Calculated properties

formula  space group  case  functional  result
monoclinic In2Ti2O7  C2/m, #12  -  PBEsol+DMFT  long-time d-shell moment in the paramagnet (maximum over sites) 0.000 μ_B; maximum instantaneous local moment of a d shell 1.194 μ_B
shandite-type Ni3In2Se2  -  (11-20) plane strained biaxially by -0.75%  PBEsol+DMFT  long-time d-shell moment in the paramagnet (maximum over sites) 0.075 μ_B; maximum instantaneous local moment of a d shell 0.980 μ_B; quasiparticle mass renormalization 1.295
monoclinic SrTiO3 (strontium titanate)  P21/m, #11  -  PBEsol+DMFT  long-time d-shell moment in the paramagnet (maximum over sites) 0.022 μ_B; maximum instantaneous local moment of a d shell 1.197 μ_B
cubic Mo6GaSb  Pm-3, #200  -  PBEsol+DMFT  long-time d-shell moment in the paramagnet (maximum over sites) 0.054 μ_B; maximum instantaneous local moment of a d shell 1.759 μ_B; quasiparticle mass renormalization 1.112
cubic HgNi  Pm-3m, #221  fixed AuNi cell  PBEsol+DMFT  long-time d-shell moment in the paramagnet (maximum over sites) 0.065 μ_B; maximum instantaneous local moment of a d shell 0.899 μ_B; quasiparticle mass renormalization 1.379
tetragonal Ti4CN2  I4/mmm, #139  -  PBEsol+DMFT  long-time d-shell moment in the paramagnet (maximum over sites) 0.156 μ_B; maximum instantaneous local moment of a d shell 1.553 μ_B; quasiparticle mass renormalization 1.189
tetragonal VRuPt2  P4/mmm, #123  fixed VFePt2 cell  PBEsol+DMFT  long-time d-shell moment in the paramagnet (maximum over sites) 0.471 μ_B; maximum instantaneous local moment of a d shell 1.909 μ_B; quasiparticle mass renormalization 1.311
cubic V6SnSb  Pm-3, #200  -  PBEsol+DMFT  long-time d-shell moment in the paramagnet (maximum over sites) 0.275 μ_B; maximum instantaneous local moment of a d shell 1.931 μ_B; quasiparticle mass renormalization 1.358
tetragonal Ni4BC  P4/mmm, #123  -  PBEsol+DMFT  long-time d-shell moment in the paramagnet (maximum over sites) 0.029 μ_B; maximum instantaneous local moment of a d shell 1.062 μ_B; quasiparticle mass renormalization 1.216
Mn2N  P63/mmc  at 6 GPa  PBEsol+DMFT  long-time d-shell moment in the paramagnet (maximum over sites) 0.355 μ_B; maximum instantaneous local moment of a d shell 2.009 μ_B; quasiparticle mass renormalization 1.475
rhombohedral NaCuF2  R-3m, #166  -  PBEsol+DMFT  long-time d-shell moment in the paramagnet (maximum over sites) 0.007 μ_B; maximum instantaneous local moment of a d shell 0.328 μ_B
tetragonal VAg  P4/nmm, #129  -  PBEsol+DMFT  long-time d-shell moment in the paramagnet (maximum over sites) 0.435 μ_B; maximum instantaneous local moment of a d shell 2.013 μ_B; quasiparticle mass renormalization 1.414